DFT results

* Hf5SSe9 (P3m1), neutral Cu interstitial, 60-atom cell: r²SCAN+D3(BJ) maximum displacement of a host atom from its unrelaxed position 0.179 Å
* tetragonal AgTlI₂ (I4/mcm, #140), neutral iodine self-interstitial (Iᵢ), supercell of 32 atoms: r²SCAN maximum displacement of a host atom from its unrelaxed position 1.425 Å
* hexagonal ordered W₀.₅Mo₀.₅S₂ (P6̄m2, #187), neutral hydrogen interstitial (Hᵢ), supercell of 24 atoms: r²SCAN+D3(BJ) maximum displacement of a host atom from its unrelaxed position 0.069 Å
* Hf2Ti2S5Se3 (Pm), neutral Cu interstitial, 24-atom cell: r²SCAN+D3(BJ) maximum displacement of a host atom from its unrelaxed position 0.195 Å
* tetragonal YNb₂Fe₂ (I4/mmm, #139), neutral nitrogen interstitial (Nᵢ), supercell of 25 atoms: r²SCAN maximum displacement of a host atom from its unrelaxed position 0.265 Å
* tetragonal Ir₃InAl₂ (P4/mmm, #123), neutral nitrogen interstitial (Nᵢ), supercell of 24 atoms: r²SCAN maximum displacement of a host atom from its unrelaxed position 0.166 Å
* rhombohedral lanthanum titanium trioxide (R3̄c, #167), neutral helium interstitial (Heᵢ), supercell of 30 atoms: PBEsol maximum displacement of a host atom from its unrelaxed position 0.378 Å
* BaMnZnF6 (P312), neutral Xe interstitial, 27-atom cell: r²SCAN maximum displacement of a host atom from its unrelaxed position 1.722 Å
* tetragonal La₂MnRh₄Ge₃ (P4̄m2, #115), neutral carbon interstitial (Cᵢ), supercell of 30 atoms: r²SCAN (remark: not the ground state) maximum displacement of a host atom from its unrelaxed position 0.252 Å
* hexagonal Pt₂Zn₃Sn₂ (P6₃/mmc, #194), neutral zinc self-interstitial (Znᵢ), supercell of 42 atoms: r²SCAN maximum displacement of a host atom from its unrelaxed position 1.180 Å
* hexagonal Zr₅CSb₃ (P6₃/mcm, #193), neutral zirconium vacancy defect (VZr) (17-fold site), supercell of 36 atoms: r²SCAN maximum displacement of a host atom from its unrelaxed position 0.157 Å
* In5GaS8 (I-4), neutral In interstitial, 28-atom cell: PBEsol maximum displacement of a host atom from its unrelaxed position 1.232 Å